When Fe on Si's site in 4H-SiC (P63mc) (4H polytype, hexagonal (h) Si site, neutral) is calculated with r²SCAN, the Fe self-force constant along the softest principal axis is 23.0 eV/Å², the middle eigenvalue of the on-site force-constant matrix of Fe is 23.0 eV/Å² and the maximum principal value of the onsite force-constant tensor Φii of the iron atom is 23.3 eV/Å².